First-principles data

| Formula | Symmetry | System | Theory | Remark | Result |
|---|---|---|---|---|---|
| monoclinic intermetallic FeIr₄Rh₃(010) | C2/m, no. 12 | 4.0-Å-thick slab | PBEsol | - | net spin moment 0.28 μ_B/atom |
| triclinic intermetallic Ba₅SrZn₆Ga₂ | P1, no. 1 | middle pair | r2SCAN+SOC | doubtful: it includes the strain energy of another functional's geometry | energy of the pair relative to the two isolated defects -0.001 eV |
| CrMoC | Ima2 | - | r2SCAN | - | volume 10.4 A^3/atom |
| rhombohedral calcium plutonium oxide (CaPuO₄) | R3̄m, no. 166 | (112̄0)-oriented surface, 3.8-Å-thick slab | r2SCAN | doubtful: it includes the strain energy of another functional's geometry | γ_surf 0.73 J/m2 |
| cubic intermetallic Ir₂ZnGa | Fm3̄m, no. 225 | neutral Ga monovacancy, periodic cell with 32 atoms | HSE06 | doubtful | mean density of states in a window of roughly ±0.4 eV centred on E_F 0.255 states/eV per atom |
| Ti3Co2Al3 | P-62m | (10-10) surface, 11.6 Å film | HSE06 | - | mean density of states in a window of roughly ±0.2 eV centred on E_F 0.533 states/eV per atom |
| monoclinic gold gallium antimonide (Au₈Ga₂Sb) | C2/m, no. 12 | (110)-oriented surface, 11.2-Å-thick slab | BEEF-vdW | doubtful | mean density of states in a window of roughly ±0.2 eV centred on E_F 0.305 states/eV per atom |
| trigonal intermetallic ScZr₃Zn₈ | P3m1, no. 156 | neutral Sc-on-Zr antisite defect (next to 12 Zn and 4 Zr), 36-atom simulation cell, with respect to the elemental phases | PBEsol | - | E_form -0.03 eV |
| Cu3Si | Pm-3m | (111) surface, 6.2 Å film | r2SCAN | - | mean density of states in a window of roughly ±0.2 eV centred on E_F 0.378 states/eV per atom |
| tetragonal tantalum niobium silicide (Ta₂NbSi₂) | P4/mbm, no. 127 | - | r2SCAN | - | unit cell dimension a 6.699 angstrom; cell length c 3.507 angstrom |
| rhombohedral scandium indium sulfide (Sc₂In₂S) | R3̄m, no. 166 | - | r2SCAN+SOC | - | calculated electronic band gap 0.00 eV |
| tetragonal cesium barium cadmium arsenide (Cs₂BaCdAs₂) | P4̄m2, no. 115 | - | r2SCAN | - | C44 2.92 GPa; ν_VRH 0.356; longitudinal sound velocity v_l (polycrystalline) 2.505 km/s; isotropic aggregate V_S 1.186 km/s; Debye temperature Θ_D from the average sound velocity 117.8 K |
| Ta3O7F | Cmmm | - | r2SCAN+D3(BJ) | - | volume 12.0 A^3/atom |
| tetragonal ordered Zr₀.₅Ti₀.₅N | I4₁/amd, no. 141 | neutral Ti-on-Zr antisite defect, 32-atom simulation cell, with respect to the elemental phases | rVV10 | doubtful: it includes the strain energy of another functional's geometry | E_form -0.18 eV |
| HfSbTe4 | C2/m | sheet, 1 layer | HSE06+D3(BJ) | - | mean density of states in a window of roughly ±0.2 eV centred on E_F 0.332 states/eV per atom |
| tetragonal AgInS₂ | - | Pd at the In position, 1/10 substitution | optB88-vdW | - | calculated occupied-unoccupied gap 0.000 eV |
| Ca2La4As3N2 | I4/mmm | neutral La-on-Ca antisite, 33-atom cell, from the pure elements | r2SCAN+rVV10 | - | E_form -0.43 eV |
| Fr2GeP2 | Ibam | - | SCAN | - | enthalpy of formation -0.45 eV per atom |
| RbNaHgF6 | P312 | neutral F vacancy, 27-atom cell | r2SCAN+D4 | doubtful: the average over energy may be far from the value at the Fermi level itself, and can even change the other way | mean density of states in a window of roughly ±0.4 eV centred on E_F 0.509 states/eV per atom |
| rhombohedral magnesium mercury zinc telluride (MgHg₃ZnTe₅) | R3m, no. 160 | (112̄0)-oriented surface, 9.1-Å-thick slab | HSE06 | - | CBM depth below vacuum 3.85 eV |
| In2TeSe | P-6m2 | Ga substituting for In (next to 1 In and 3 Te), 1 in 16 | rev-vdW-DF2 | - | substitutional energy -0.07 eV |
| Ti6NO2 | P-31m | (11-20) surface, 10.2 Å film | HSE06 | - | calculated electronic band gap 0.00 eV |
| tetragonal intermetallic MgMnPd₆ | I4mm, no. 107 | - | HSE06 | - | calculated electronic band gap 0.00 eV |
| cubic barium strontium tin oxide (Ba₄SrSn₃O₁₂) | Im3̄m, no. 229 | neutral O monovacancy (next to 1 Sn), periodic cell with 40 atoms | r2SCAN | - | mean density of states in a window of roughly ±0.4 eV centred on E_F 0.656 states/eV per atom |
| monoclinic intermetallic Ca₅In₂ | C2/c, no. 15 | Hg at the In position, 1/8 substitution | LDA | - | mean density of states in a window of roughly ±0.4 eV centred on E_F 0.751 states/eV per atom |
| monoclinic GeLi₂S₄Sn | Cm, no. 8 | Ga at the Ge position, 1/4 substitution | HSE06 | - | substitutional energy 0.12 eV |
| orthorhombic europium silver copper germanide (EuAgCuGe₂) | F222, no. 22 | - | PBEsol+U+SOC | - | mean density of states in a window of roughly ±0.4 eV centred on E_F 0.410 states/eV per atom; largest atomic spin magnetic moment 6.661 μB; magnitude of the largest atomic orbital magnetic moment 0.071 μB |
| In7As3Sb4 | R3m | Sn substituting for Sb (site 4 of 4), 8.33% Sn | LDA | doubtful | total spin magnetic moment of the cell 0.000 μB; largest atomic spin magnetic moment 0.000 μB |
| intermetallic Hf₃Zn₂In | - | (101) slab, ~12 Å thick ({301} of the parent tetragonal lattice) | HSE06 | - | mean density of states in a window of roughly ±0.2 eV centred on E_F 0.763 states/eV per atom |
| PtAu2Sn3 | R-3c | In substituting for Sn, 1 in 12 | PBEsol | - | mean density of states in a window of roughly ±0.4 eV centred on E_F 0.397 states/eV per atom |
| Hf3ZrTa2W2Si4 | Pm | - | PBEsol | - | enthalpy of formation -0.75 eV per atom |
| PbTi2O5 | Pmmn | (100) surface, 5.6 Å film | WC | - | calculated minimum direct energy gap 2.770 eV |